Computed values

Al [Fm-3m, #225], H-O interstitial pair, supercell with 108 lattice sites by RPBE on rescaled r2SCAN geometries (remark: not checked against measurements) => binding energy (most stable structure identified, positive for attraction and negative for repulsion) 0.123 eV
one Br atom on free-standing monolayer 1H-MoS2 with one S vacancy in the upper face by RPBE-D3(0) on r2SCAN+rVV10 geometries (remark: barely checked against measurements) => adsorption energy E_ads at the most favourable site (referenced to the free atom, positive means bound) 2.34 eV, deepest-site energy referenced to half the gas-phase Br2 energy, negative if favorable -1.22 eV, energy relative to an adatom on the pristine sheet, at its deepest site -1.62 eV